InGaP$_{2}$ [Pmn2$_{1}$], -1.5% (001) biaxial strain by MACE-MPA-0 (machine-learned potential) → strain energy 3.399 meV/atom, ⟨σ$_{∥}$⟩ (tension positive) -1.527 GPa